We ran DFT (r2SCAN) on PdAuIn8 (space group C222) (remark: doubtful: it includes the strain energy of another functional's geometry) and found that its E_form is -0.20 eV/atom.
When monoclinic Nb2 P3 Ta1 (space group C2/m, No. 12) is calculated with r2SCAN+rVV10 (remark: doubtful: it includes the strain energy of another functional's geometry), the E_form is -0.67 eV/atom.
When MgZrInC (space group P-6m2) is calculated with LAK (remark: doubtful: it includes the strain energy of another functional's geometry), the E_form is -0.33 eV/atom.
We ran DFT-PBEsol on tetragonal Al3 Cu8 Ni1 (space group I-4m2, No. 119) and found that its E_form is -0.23 eV/atom.
We ran vdW-DF-C09 on hexagonal Ag1 Ir6 Ni1 (space group P-6m2, No. 187) (remark: doubtful: it includes the strain energy of another functional's geometry) and found that its E_form is 0.35 eV/atom.
We ran DFT-PBEsol on orthorhombic Al1 Ga1 (space group Cmmm, No. 65) and found that its E_form is 0.01 eV/atom.
When HgMgS2 (space group P3m1) is calculated with PET-OMat-S (machine-learned potential), the E_form is -0.76 eV/atom.
When spinel ZnCr2S4 (space group Fd-3m, No. 227) (FM spin arrangement) is calculated with DFT-PBE, the E_form is -0.76 eV/atom.
We ran DFT-PBEsol on tetragonal Li1 P1 Te4 Zn1 (space group I-4, No. 82) and found that its E_form is -0.18 eV/atom.
We ran DFT-PBE on trigonal Cr1 Mo2 N4 Nb1 (space group P-3m1, No. 164) (remark: doubtful: it includes the strain energy of another functional's geometry) and found that its E_form is -0.56 eV/atom.
When hexagonal Ag3 Ni3 Sn2 (space group P-6m2, No. 187) is calculated with r2SCAN+rVV10 (remark: doubtful: it includes the strain energy of another functional's geometry), the E_form is 0.10 eV/atom.
When monoclinic B1 N2 Sc1 (space group C2/m, No. 12) is calculated with PET-OMAD-S (machine-learned potential) (remark: doubtful: it includes the strain energy of another functional's geometry), the E_form is -1.23 eV/atom.
We ran DFT (r2SCAN) on tetragonal Co1 Ir1 Si2 (space group P4/mmm, No. 123) (remark: doubtful: it includes the strain energy of another functional's geometry) and found that its E_form is -0.28 eV/atom.
When chalcopyrite AgInSe2 (space group I-42d) is calculated with DFT (r2SCAN) (remark: doubtful: it includes the strain energy of another functional's geometry), the E_form is -0.53 eV/atom. Experiment gives it a formation enthalpy of -241.8 kJ/mol, or -0.6265 eV/atom.
When monoclinic C1 K4 O6 Ti1 (space group C2, No. 5) is calculated with DFT-PBEsol, the E_form is -2.02 eV/atom.
When tetragonal Ca2 In2 O5 (space group I4/mmm, No. 139) is calculated with DFT-PBE (remark: doubtful: it includes the strain energy of another functional's geometry), the E_form is -1.69 eV/atom.
We ran PET-OMAD-S (machine-learned potential) on CaCu5-type YCu5 (space group P6/mmm, No. 191) and found that its E_form is -0.18 eV/atom.
We ran DFT-PBEsol on hexagonal Ag1 In2 Ni3 (space group P-6m2, No. 187) and found that its E_form is -0.04 eV/atom.
When trigonal Ga1 In5 N6 (space group P31m, No. 157) is calculated with PET-OMat-S (machine-learned potential), the E_form is -0.05 eV/atom.
When tetragonal N2 Pd1 (space group I41/amd, No. 141) is calculated with SevenNet-l3i5 (machine-learned potential), the E_form is 1.82 eV/atom.
We ran DFT (r2SCAN) on rhombohedral S1 Se1 Zn2 (space group R-3m, No. 166) (remark: doubtful: it includes the strain energy of another functional's geometry) and found that its E_form is -0.58 eV/atom.
We ran DFT (LDA) on PtPdSi (space group P-62m) and found that its E_form is -0.76 eV/atom.
When monoclinic Mo1 Nb3 S5 Se3 (space group Pm, No. 6) is calculated with DFT (LDA) (remark: doubtful: it includes the strain energy of another functional's geometry), the E_form is -1.12 eV/atom.
When trigonal Re1 S2 Se2 Ta1 (space group P3m1, No. 156) is calculated with r2SCAN+rVV10, the E_form is -0.69 eV/atom.